{"formula": "Al1 As2 In1", "sg": "P3m1", "case": "(11-20)-plane biaxial strain: -3%", "xc": "LDA", "atomic volume [Å³/atom]": 23.8}
{"formula": "Ga2 Hg2 Sr1", "sg": "P4/nmm", "case": "(110)-plane biaxial strain: +1%", "xc": "PET-OMat-S (machine-learned potential)", "atomic volume [Å³/atom]": 25.3}
{"formula": "Eu2 O2 Se1", "sg": "P-3m1", "case": "under uniaxial strain of +4.5% in the [11-20] direction", "xc": "PBEsol", "atomic volume [Å³/atom]": 18.3}
{"formula": "Ca4Mg2As2BiSb", "sg": "Cm", "xc": "r²SCAN", "atomic volume [Å³/atom]": 28.4}
{"formula": "Cd1 Se7 Zn6", "sg": "R3m", "case": "(0001)-plane biaxial strain: +0.75%", "xc": "r2SCAN+D3(BJ)", "atomic volume [Å³/atom]": 23.4}
{"formula": "Ti4 W5", "sg": "P-3m1", "case": "(10-10)-plane biaxial strain: +1%", "xc": "EAM (force field)", "atomic volume [Å³/atom]": 16.8}
{"formula": "Al1 Ga1 K4 Li2 P4", "sg": "I222", "case": "(001)-plane biaxial strain: +1.5%", "xc": "MACE-MPA-0+D3(BJ) (machine-learned potential)", "atomic volume [Å³/atom]": 22.5}
{"formula": "Sr4CaHg", "sg": "P4/mmm", "xc": "r2SCAN+D3(BJ)", "atomic volume [Å³/atom]": 44.3}
{"formula": "Ni5Sn2", "sg": "P4/mmm", "xc": "MACE-MPA-0 (machine-learned potential)", "atomic volume [Å³/atom]": 14.4}
{"formula": "C2 Se1 Sn4 Te1", "sg": "P-6m2", "case": "pressurized to 3 GPa", "xc": "PBEsol", "atomic volume [Å³/atom]": 19.2}
{"formula": "Au6 Hf1 Mn1", "sg": "C2/m", "xc": "PBEsol", "atomic volume [Å³/atom]": 17.0}
{"formula": "Bi5 C1 N4", "sg": "I4/m", "xc": "PBEsol", "atomic volume [Å³/atom]": 16.8}
{"formula": "C1 Cr2 Pt1 W1", "sg": "P4/mmm", "case": "(001)-plane biaxial strain: -0.5%", "xc": "SevenNet-l3i5 (machine-learned potential)", "atomic volume [Å³/atom]": 12.5}
{"formula": "CI3F3Si", "sg": "C2/m", "xc": "r2SCAN+D3(BJ)", "atomic volume [Å³/atom]": 29.3}
{"formula": "Ag2 Al1 Ga1 Mg12", "sg": "Cmmm", "case": "(001)-plane biaxial strain: +1%", "xc": "PET-OMat-S (machine-learned potential)", "atomic volume [Å³/atom]": 21.2}
{"formula": "Co1 Ge2 Ni2 Ti1", "sg": "P4mm", "xc": "PET-OMat-S (machine-learned potential)", "atomic volume [Å³/atom]": 13.4}
{"formula": "BaPb3S4", "sg": "Cmmm", "xc": "PET-OMat-S (machine-learned potential)", "atomic volume [Å³/atom]": 28.7}
{"formula": "Co4PtNi4", "sg": "I4/mmm", "case": "+2.4% uniaxial strain along [100]", "xc": "EAM (force field)", "atomic volume [Å³/atom]": 11.3}
{"formula": "Ga3 Ru7", "sg": "C2/m", "xc": "r²SCAN", "atomic volume [Å³/atom]": 13.7}
{"formula": "Ni5Al6", "sg": "Immm", "xc": "PBEsol", "atomic volume [Å³/atom]": 12.5}
{"formula": "Al3 As3 In1 Sb1", "sg": "P3m1", "xc": "PET-MAD-S 1.6 (machine-learned potential)", "atomic volume [Å³/atom]": 25.8}
{"formula": "C1 Hf2 N3 Zr2", "sg": "R-3m", "xc": "PBEsol", "atomic volume [Å³/atom]": 11.8}
{"formula": "Ir7 Sn1", "sg": "Fm-3m", "xc": "PBEsol", "atomic volume [Å³/atom]": 14.6}
{"formula": "Mn1 Sb2 Sr1", "sg": "P4/nmm", "case": "(001)-plane biaxial strain: +0.75%", "xc": "r²SCAN", "atomic volume [Å³/atom]": 28.7}